Computed values

Calculations on polar o-HfO2 with 18.8% of the cations replaced by Pr and 4.69% of the O sites left vacant as compensation (stress-free, one quasi-random Hf26Pr6O61 cell) with r²SCAN+rVV10 (remark: the polar phase is strongly distorted) yield an effective coordination number of Pr of 6.9, a mean bond length of Pr of 2.394 Å, an effective coordination number of Hf of 6.5, a mean bond length of Hf of 2.129 Å, an effective coordination number of O of 3.3 and a mean bond length of O of 2.152 Å.
Calculations on t-ZrO2:Pr (P42/nmc) with 18.8% Pr on the cation sublattice and 4.69% charge-compensating V_O on the O sublattice (stress-free, one quasi-random Zr26Pr6O61 cell) with r²SCAN+rVV10 (remark: the tetragonal cell is distorted, and is tetragonal only on average; nearer to cubic than to tetragonal) yield an effective coordination number of Pr of 7.4, a mean bond length of Pr of 2.419 Å, an effective coordination number of Zr of 6.6, a mean bond length of Zr of 2.150 Å, an effective coordination number of O of 3.4 and a mean bond length of O of 2.177 Å.